Calculated properties

Cs$_{2}$Zr(BO$_{3}$)$_{2}$ (R$\bar{3}$m)
functional: r2SCAN+rVV10
total magnetic moment per atom: 0.00 μB/atom

LaSeI (R$\bar{3}$m)
functional: r2SCAN+D3
total magnetic moment per atom: 0.00 μB/atom

PdRuF7 (P21)
functional: r2SCAN+rVV10
total magnetic moment per atom: 0.00 μB/atom

ScAlO$_{3}$ (R3c)
functional: DFT-r2SCAN
total magnetic moment per atom: 0.00 μB/atom

Bi2IBr (C2/m)
functional: r2SCAN+rVV10
total magnetic moment per atom: 0.00 μB/atom

Na$_{2}$O$_{2}$ (Immm)
functional: r2SCAN+rVV10
total magnetic moment per atom: 0.00 μB/atom

SrScAlO$_{4}$ (Pnma)
functional: DFT-r2SCAN
total magnetic moment per atom: 0.00 μB/atom

Ba3SiO (Pnma)
functional: DFT-r2SCAN
total magnetic moment per atom: 0.00 μB/atom

AcP (Fm$\bar{3}$m)
functional: DFT-PBE
total magnetic moment per atom: 0.00 μB/atom

YFeH$_{3}$ (Cmcm)
functional: DFT-PBEsol
remark: the magnetic order is undecided
total magnetic moment per atom: 0.00 μB/atom

AsOBr$_{3}$ (Pnma)
functional: r2SCAN+rVV10
total magnetic moment per atom: 0.00 μB/atom

AuTeBr7 (P1)
functional: rev-vdW-DF2
total magnetic moment per atom: 0.00 μB/atom

ZrTiF6 (Fm-3m)
functional: DFT-PBE
total magnetic moment per atom: 0.25 μB/atom

Ba$_{3}$Sb$_{2}$ (P$\bar{3}$m1)
functional: r2SCAN+rVV10
total magnetic moment per atom: 0.00 μB/atom

LuSBr (Pmmn)
functional: DFT-r2SCAN
total magnetic moment per atom: 0.00 μB/atom

Th2Co14Ni3 (R-3m)
functional: DFT-r2SCAN
total magnetic moment per atom: 1.23 μB/atom

CsCdI3 (P-1)
functional: DFT-HSE06
total magnetic moment per atom: 0.00 μB/atom

Li$_{3}$Cr$_{2}$O$_{5}$ (C2/m)
functional: r2SCAN+U
remark: the magnetic order is undecided
total magnetic moment per atom: 0.50 μB/atom

LuB6 (Pm-3m)
functional: DFT-r2SCAN
total magnetic moment per atom: 0.00 μB/atom

Na$_{2}$ZnS$_{2}$ (P$\bar{4}$m2)
functional: DFT-HSE06
total magnetic moment per atom: 0.00 μB/atom

TiRu$_{3}$B (Pm$\bar{3}$m)
functional: DFT-r2SCAN
total magnetic moment per atom: 0.00 μB/atom

RbAlGe$_{3}$O$_{8}$ (P$\bar{1}$)
functional: r2SCAN+rVV10
total magnetic moment per atom: 0.00 μB/atom

Al$_{3}$VO$_{6}$ (R32)
functional: DFT-PBE
total magnetic moment per atom: 0.20 μB/atom

NaCrSnO$_{4}$ (Pm)
functional: DFT-r2SCAN
total magnetic moment per atom: 0.00 μB/atom

Sr$_{2}$AlAsO$_{6}$ (Fm$\bar{3}$m)
functional: DFT-r2SCAN
total magnetic moment per atom: 0.00 μB/atom

GdY$_{3}$S$_{3}$ (Pm$\bar{3}$m)
functional: DFT-r2SCAN
total magnetic moment per atom: 0.00 μB/atom

LiNi3O4 (I4/mmm)
functional: DFT-r2SCAN
total magnetic moment per atom: 0.00 μB/atom

CsSnBrCl$_{2}$ (P4/mmm)
functional: r2SCAN+rVV10
total magnetic moment per atom: 0.00 μB/atom

KC8Br (Cmmm)
functional: r2SCAN+rVV10
total magnetic moment per atom: 0.00 μB/atom

Hg$_{2}$TeBr$_{6}$ (P1)
functional: r2SCAN+rVV10
total magnetic moment per atom: 0.00 μB/atom

DyPdSn (P$\bar{6}$2m)
functional: DFT-PBE
remark: 4f moments left out
total magnetic moment per atom: 0.00 μB/atom

Mn$_{3}$Fe (P4/mmm)
functional: DFT-r2SCAN
total magnetic moment per atom: 1.24 μB/atom